Simulation summary

Compound; Case; Method; Remark; Shortest Al–Sc bond length between adsorbate and surface [Å]; Shortest H–Sc bond length between adsorbate and surface [Å]; Intramolecular Al–N bond length of the adsorbed species [Å]; Intramolecular C–N bond length of the adsorbed species [Å]; Length of the longest Al-H bond within the adsorbed species [Å]
AlH3(N(CH3)3) adsorbed on Al/Sc-terminated Al3Sc(111) precovered with 10.3 Sc per nm²; slab area 1.16 × 10⁻¹⁴ cm² per cell; rev-vdW-DF2; it may split as it lands; 2.71; 1.96; 2.12; 1.48; 1.92